PBEsol gives monoclinic Nb₃Sc in P2/m, No. 10 (remark: doubtful) a mean Fermi velocity of 3.098 10⁵ m/s. rev-vdW-DF2 gives trigonal AsBiGe₂Te₅ in P3m1, No. 156 (ordered, space group P3m1, 10% unlike pairs) an energy relative to the P3m1 order with 20% unlike pairs of 14.21 meV/atom.